First-principles data

Within DFT-PBEsol, Li4BaBi2 (space group C2/m, monoclinic) is found to have a lattice constant a of 8.349 Å, a lattice constant b of 4.823 Å, a lattice constant c of 9.200 Å, a density of 5.484 g/cm³, a mean distance to the nearest neighbour of 2.940 Å and a mean distance from Bi to its 7 nearest neighbours of 2.934 Å.